DFT (r2SCAN) gives the (010) surface of MoNi3 (Pmmn) (ending in MoNi over 2 Ni and, on the other side, ending in 2 Ni over MoNi) a mean surface energy of 2.93 J/m² and a mean tensile surface stress averaged over directions of 2.6 N/m.

DFT (r2SCAN) predicts that a (110)-oriented surface of inverse perovskite InTb₃N (terminated by 2 Tb, with TbInN beneath and, on the other side, TbInN-terminated, with 2 Tb beneath) has a mean surface energy of 1.60 J/m² and a mean tensile surface stress averaged over directions of 1.2 N/m.

DFT (r2SCAN) predicts that a (100)-oriented surface of cubic AuCu₄Dy (F4̄3m) (Dy-terminated, with 2 Cu beneath and, on the other side, terminated by 2 Cu, with Au beneath) has a mean surface energy of 1.65 J/m² and a mean tensile surface stress averaged over directions of 1.7 N/m.

DFT (r2SCAN) gives a (101)-oriented surface of tetragonal Al₂Pt₂Sr (I4/mmm) (Sr-terminated, with Al beneath and, on the other side, Al-terminated, with Pt beneath) a mean surface energy of 1.27 J/m² and a mean tensile surface stress averaged over directions of 1.0 N/m.

DFT (r2SCAN) gives a (213̄0)-oriented surface of hexagonal GaYO₃ (P6₃cm) (terminated by half a layer of O, with 0.5 Ga (out of YGaO), half a layer of O, YGa0.5O2 (out of GaYO3) and GaYO3 beneath and, on the other side, terminated by Ga0.5O (out of GaYO3), with half a layer of O, YGa0.5O (out of YGaO), half a layer of O and GaYO3 beneath) a mean surface energy of 0.99 J/m², a filled surface states above valence top of 0.32 eV and a mean tensile surface stress averaged over directions of 1.0 N/m.

DFT (r2SCAN) predicts that a (101̄0)-oriented surface of trigonal RhSrTeO₆ (P312) (terminated by half a layer of SrO₂, with Rh beneath and, on the other side, terminated by half a layer of SrO₂, with Te beneath) has a mean surface energy of 1.23 J/m² and a mean tensile surface stress averaged over directions of -0.3 N/m.

DFT (r2SCAN) gives a (001)-oriented surface of tetragonal CuRh₃Mg₄ (I4/mmm) (terminated by 2 Mg, with 2 Rh beneath and, on the other side, RhCu-terminated, with 2 Mg beneath) a mean surface energy of 1.61 J/m² and a mean tensile surface stress averaged over directions of 0.7 N/m.

DFT (r2SCAN) predicts that the (10-10) surface of MgZnO2 (P3m1) (ending in MgO over ZnO and, on the other side, ending in ZnO over MgO) has a mean surface energy of 1.31 J/m², a filled surface states above valence top of 0.25 eV and a mean tensile surface stress averaged over directions of -1.4 N/m.

DFT (r2SCAN) gives the (11-21) surface of YMgTl (P-62m) (ending in MgTl over Y and, on the other side, ending in 2 Tl over 2 Y) a mean surface energy of 1.05 J/m² and a mean tensile surface stress averaged over directions of 0.7 N/m.

DFT (r2SCAN) gives a (100)-oriented surface of orthorhombic NiNbGe (Pnma) (terminated by half a layer of Nb, with Nb beneath and, on the other side, terminated by half a layer of Nb, with Ni beneath) a mean surface energy of 2.50 J/m² and a mean tensile surface stress averaged over directions of 0.0 N/m.

DFT (r2SCAN) gives a (111)-oriented surface of cubic CdCu₄Ho (F4̄3m) (terminated by 3 Cu, with Cd beneath and, on the other side, Ho-terminated, with Cu beneath) a mean surface energy of 1.53 J/m² and a mean tensile surface stress averaged over directions of 0.8 N/m.

r2SCAN+rVV10 predicts that the (210) surface of InGa3Sb4 (P-43m) (ending in half a plane of Sb over InGa and, on the other side, ending in half a plane of Sb over Sb and 2 Ga) has a mean surface energy of 0.80 J/m² and a mean tensile surface stress averaged over directions of 1.3 N/m.